Calculated properties

DFT-PBEsol gives the Zr4AuGe (101) surface in #124 (4.2 Å film) an E_surf of 1.78 J/m2. r²SCAN+rVV10 gives the Pt2PdIn4 (10-11) surface in #166 (10.8 Å film) an E_surf of 1.03 J/m2. r²SCAN+SOC gives the (010) surface of TiRu6Al5 in Cmmm (19.0 Å film) (remark: doubtful: it includes the strain energy of another functional's geometry) an E_surf of 2.41 J/m2. DFT-HSE06 gives the La2Cu2O5 (010) surface in #55 (10.4 Å film) (remark: doubtful: it includes the strain energy of another functional's geometry) an E_surf of 0.51 J/m2. r²SCAN-L predicts that the NbNiAl2 (110) surface in #123 (10.1 Å film) (remark: doubtful: it includes the strain energy of another functional's geometry) has an E_surf of 1.78 J/m2. DFT-HSE06 gives the LaPtGe3 (100) surface in #10 (17.0 Å film) (remark: doubtful: it includes the strain energy of another functional's geometry) an E_surf of 1.08 J/m2. r²SCAN+SOC predicts that the WMoIrAg (001) surface in #51 (9.8 Å film) (remark: doubtful: it includes the strain energy of another functional's geometry) has an E_surf of 2.93 J/m2. DFT-r2SCAN gives the (110) facet of HfGe2 (hafnium digermanide) in #63 (7.3 Å film) an E_surf of 1.61 J/m2. r²SCAN+rVV10 predicts that the Co3PtNi3 (0001) surface in #176 (4.1 Å film) (remark: doubtful: it includes the strain energy of another functional's geometry) has an E_surf of 2.31 J/m2. DFT-HSE06 gives the Hf4InC2As (11-20) surface in #187 (8.3 Å film) (remark: doubtful: it includes the strain energy of another functional's geometry) an E_surf of 2.23 J/m2. DFT (LDA) gives the LiNbO3-type magnesium metastannate (11-20) surface (10.5 Å film) (remark: doubtful: it includes the strain energy of another functional's geometry) an E_surf of 1.92 J/m2. DFT-PBEsol predicts that the Ti5Pd3 (110) surface in #123 (8.2 Å film) has an E_surf of 2.12 J/m2. BEEF-vdW gives the PtNi2Cu3 (010) surface in #8 (7.8 Å film) (remark: doubtful: it includes the strain energy of another functional's geometry) an E_surf of 1.79 J/m2. DFT (LDA) predicts that the NbRhPtCu (100) surface in #119 (5.9 Å film) (remark: doubtful: it includes the strain energy of another functional's geometry) has an E_surf of 2.93 J/m2. DFT (LDA) gives the Ti2NbGe2 (100) surface in #127 (10.2 Å film) (remark: doubtful: it includes the strain energy of another functional's geometry) an E_surf of 2.66 J/m2. DFT-PBEsol predicts that the (110) surface of Fe4PdNi5 in Pmmm (6.1 Å film) has an E_surf of 2.28 J/m2.